DFT results

Calculations on a (11-20) slab of NiCu3Al6 (#156) (6.1 Å film) with GGA-PBEsol yield a density of states within about 0.2 eV of the Fermi level of 0.341 states/eV per atom.
Calculations on Cd substituting for Sn (site 1 of 3) in CaNb6Sn6 (P6/mmm) (1 in 12) with HSE06 yield a substitution energy of 1.65 eV.
Calculations on Zr2In (#63) with HSE06 yield a density of states within about 0.4 eV of the Fermi level of 0.772 states/eV per atom.
Calculations on an In atom occupying a Zn lattice site (site 2 of 3) in Y6Zn5Sn (#12) (1 in 10) with r²SCAN+rVV10 yield a substitution energy of -0.50 eV.
Calculations on a (100) film of MgCdZn4O6 (about 13 Å thick ({001} on the underlying tetragonal axes), with Sn for the outermost Zn) with TASK yield an electron affinity of 3.09 eV.
Calculations on Sr2PbZr3F18 (#71) with r²SCAN yield a calculated band gap of 6.31 eV.
Calculations on a (100) slab of Sc2Si3 (#43) (9.0 Å film) with N12-SX yield a density of states within about 0.2 eV of the Fermi level of 0.361 states/eV per atom.
Calculations on In4PN3 (#186) with SCAN (remark: doubtful: it includes the strain energy of another functional's geometry) yield a formation energy of -0.06 eV per atom.
With r²SCAN+rVV10, we obtain for a neutral Rb monovacancy (site 3 of 3) in Rb3BiF6 (#146) (30-atom cell) a net spin moment of the cell of 1 μB and a largest spin moment on one atom of 0.182 μB.
Calculations on a (11-20) slab of Co3PdNi (#160) (6.4 Å film) with r²SCAN yield a net magnetic moment of 1.35 μB per atom.
Calculations on the (001) surface of CuZrF6 (C2/m) (8.3 Å film) with CHGNet 0.3.0+D3(BJ) (machine-learned potential) yield a surface energy of 0.26 J/m².
With LDA, we obtain for a neutral In vacancy in In2Ga2PSb3 (R-3m) (32-atom cell, from the pure elements) (remark: doubtful: it includes the strain energy of another functional's geometry) a formation energy of 1.34 eV.
Calculations on a (100) slab of LaCuRhGe2 (#119) (6.3 Å film) with r²SCAN yield a work function of 3.71 eV.
Calculations on a neutral Pd monovacancy (next to 2 Ge and 9 Pd) in Pd4Ge (#65) (30-atom cell, Ge-rich) with PET-OMat-S (machine-learned potential) yield a formation energy of 0.77 eV.
Calculations on an As atom occupying a N lattice site in RbVN2 (#227) (1 in 16) with r²SCAN+D3(BJ)-ATM (remark: doubtful: the cell's symmetry or starting geometry may have kept it from a lower structure) yield a substitution energy of 2.08 eV.
Calculations on a (0001) slab of Rh2Pt (#164) (13.2 Å film) with r²SCAN+SOC yield a density of states within about 0.2 eV of the Fermi level of 1.596 states/eV per atom.
With r²SCAN, we obtain for a Pd atom occupying an Ir lattice site in Sr2Ca6Ir (#225) (1 in 4) a lattice constant a of 11.44 Å, a mean distance from the doped site to its 6 nearest neighbours of 2.849 Å and a change in volume per atom of 0.165 %.
Calculations on a neutral La monovacancy (site 1 of 2) in La8Ge5As (#82) (28-atom cell) with HSE06 yield a density of states within about 0.4 eV of the Fermi level of 0.396 states/eV per atom.
Calculations on a (110) slab of Ba4CaAg (#123) (8.7 Å film) with r²SCAN+SOC (remark: doubtful: it includes the strain energy of another functional's geometry) yield a surface energy of 0.36 J/m².
With r²SCAN, we obtain for neutral Ga on the Cu site in CuCd2GaTe4 (#121) (32-atom cell) a mean outward shift of the defect site's first shell of neighbours of 0.095 Å and a largest shift of a host atom of 0.110 Å.
With GGA-PBEsol, we obtain for ZrPd6Ga (P4/mmm) a density of states within about 0.4 eV of the Fermi level of 0.454 states/eV per atom.
Calculations on a (001) slab of IrAsTe (#198) (9.2 Å film) with PET-OMAD-S (machine-learned potential) yield a surface energy of 1.14 J/m².
With r²SCAN, we obtain for BaCaY4O8 (#216) a formation energy of -3.59 eV per atom.
Calculations on In3GaAl4SbAs7 (#6) with vdW-DF2 yield an energy of mixing from In3GaAl4Sb8 and In3GaAl4As8 in the Pm structure of 20.49 meV/atom.